- trigonal MgZnO₂ (P3m1, trigonal): DFT (PBEsol) lattice constant a 3.267 Å, lattice constant c 5.130 Å, density 4.261 g/cm³, mean distance to the nearest neighbour 1.973 Å, shortest distance between two atoms 1.965 Å
- α-V2O5 (Pmmn): r2SCAN meta-GGA lattice constant a 3.549 Å, lattice constant b 11.59 Å, lattice constant c 4.275 Å, density 3.436 g/cm³, mean distance to the nearest neighbour 1.697 Å, shortest distance between two atoms 1.590 Å [lab value: a = 11.52 Å (oP14, on the paper's own axes), density 3.357 g/cm³ (rhombic, 291 K)]